First-principles data

Within r2SCAN+rVV10, InSb$_2$Te$_4$ (space group Cmcm) is found to have an occupation n_5s per In atom of 1.5, a DOS-weighted average of E − E$_F$ over occupied In 5s states of -4.55 eV, an occupation n_5p per In atom of 1.6, an occupation n_5s per Sb atom of 1.9, a DOS-weighted average of E − E$_F$ over occupied Sb 5s states of -9.02 eV and an occupation n_5p per Sb atom of 2.8. Within r2SCAN+U, CoAl$_3$O$_6$ (space group R3) is found to have a linear pressure coefficient of E$_g$ of 10.7 meV/GPa, a calculated dE_g/d ln V of -2.77 eV, a calculated dE_g^dir/d ln V of -2.84 eV and a B of 259 GPa. Within DFT (r2SCAN), Ca$_2$Au$_4$ZnGe$_3$ (space group P$\bar{4}$m2) is found to have an occupation n_4p per Ge atom of 3.4 and a DOS-weighted average of E − E$_F$ over occupied Ge 4p states of -3.37 eV. Within hybrid DFT (HSE06), Sr2ZnH6 (space group P-3m1) is found to have a calculated E$_g$ (direct) of 2.62 eV and a bandgap calculated with spin–orbit coupling (SOC) of 2.05 eV. Within DFT (r2SCAN), BaCu3S3 (space group Pm-3n) is found to have a shortest Cu–S distance of 2.29 Å and a shortest Ba–Cu distance of 3.61 Å. Within DFT (r2SCAN), Mg$_5$Rh$_6$Zn (space group Immm) is found to have a principal EFG component V$_{zz}$ at the Zn site of -0.17 ×10²¹ V/m², an asymmetry parameter of the electric field gradient at Zn of 0.81, a Zn quadrupolar coupling magnitude of 0.491 MHz and a highest zero-field quadrupole resonance frequency of the Zn nuclei of 0.134 MHz. Sc3Pt2Ga9 (space group Immm) was studied in DFT (r2SCAN), where its density of states at the Fermi energy including spin-orbit interaction equals 0.32 per eV per atom. ordered CaIn$_{1.5}$Ga$_{0.5}$ (space group Pmm2) was studied in DFT (r2SCAN), where its principal EFG component V$_{zz}$ at the Ga site equals 5.12 ×10²¹ V/m², its asymmetry parameter of the electric field gradient at Ga equals 0.23, its Ga quadrupolar coupling magnitude equals 21.2 MHz and its highest zero-field quadrupole resonance frequency of the Ga nuclei equals 10.7 MHz. Within DFT (r2SCAN), ScFeCoB$_2$ (space group I$\bar{4}$m2) is found to have an absorptive part of the interband relative permittivity at 0.5 eV of 53, an absorptive part of the interband relative permittivity at 0.75 eV of 40, an absorptive part of the interband relative permittivity at 1 eV of 32, an absorptive part of the interband relative permittivity at 1.25 eV of 34, an absorptive part of the interband relative permittivity at 1.5 eV of 30 and an absorptive part of the interband relative permittivity at 2 eV of 22. Within DFT (r2SCAN), Ta$_2$Ru$_5$AlB$_2$ (space group P4/mbm) is found to have a lightness (L*) of 77, a color coordinate a* of -1, a colour coordinate b* of 0.00 and a CIELAB chroma C* of 1. Sr$_2$Pt$_6$SnSi (space group C2/m) was studied in DFT (r2SCAN), where its ⟨q$_{Bader}$⟩(Sr) equals 1.49 e, its ⟨q$_{Bader}$⟩(Pt) equals -0.85 e, its ⟨q$_{Bader}$⟩(Sn) equals 0.69 e and its ⟨q$_{Bader}$⟩(Si) equals 1.42 e. La$_4$Rh$_2$I (space group R$\bar{3}$m) was studied in r2SCAN+rVV10, where its electronic density of states at the Fermi level N(E$_F$) equals 0.84 per eV per atom. Within DFT (r2SCAN), SrPd$_7$Bi$_2$P$_2$ (space group C2/m) is found to have a reflectivity for light of wavelength 450 nm of 47 %, a reflectivity for light of wavelength 550 nm of 49 %, a reflectivity for light of wavelength 633 nm of 51 % and a reflectivity for light of wavelength 650 nm of 50 %. Within DFT (r2SCAN), Pt8Al (space group I4/mmm) is found to have an electronic density of states at the Fermi level N(E$_F$) of 0.96 per eV per atom. LaCm$_4$N$_5$ (space group I4) was studied in DFT (r2SCAN), where its ρλ product along the least favorable axis equals 641 ×10⁻¹⁶ Ω m² and its charge-current spin polarization P$_j$ equals 98 %. Nb$_{12}$GaSn$_3$ (space group Pmmm) was studied in DFT (r2SCAN), where its absorptive part of the interband relative permittivity at 3 eV equals 22 and its absorptive part of the interband relative permittivity at 5 eV equals 9.6.